Simulation summary

Al3PtRu4Ti2 (R3m); PBEsol; lowest Γ-point phonon frequency excluding acoustic modes (imaginary reported as negative): 114.1 1/cm
CeRuSn (C2/m), (001) surface, 14.4 Å film; r2SCAN+SOC (remark: doubtful: it includes the strain energy of another functional's geometry); γ_surf: 1.22 J/m2
Pb4GeTe5 (100) surface (I4), 15.0 Å film; vdW-DF2; conduction band minimum below the vacuum level: 4.05 eV
PtCa2O4 (Pbam); MACE-MPA-0+D3(BJ) (machine-learned potential); lowest Γ-point phonon frequency excluding acoustic modes (imaginary reported as negative): 93.76 1/cm
GaZr2Y (110) surface (Cmcm), 12.5 Å film; HSE06; work function: 3.02 eV
La3RhIn3Sn2 (P31m), neutral Sn vacancy, 27-atom cell, from the pure elements; r2SCAN+SOC (remark: doubtful: it includes the strain energy of another functional's geometry); formation energy: 1.82 eV
TiRh3 (Pm-3m), Mo substituting for Ti, 1 in 8; HSE12s; density of states N(E) averaged over approximately EF ± 0.4 eV: 0.487 states/eV per atom
Zr5C2N3 (I4/mmm), neutral N vacancy (V_N) (site 2 of 2), 50-atom cell, from the pure elements; HSE06 (remark: doubtful: it includes the strain energy of another functional's geometry); formation energy: 3.21 eV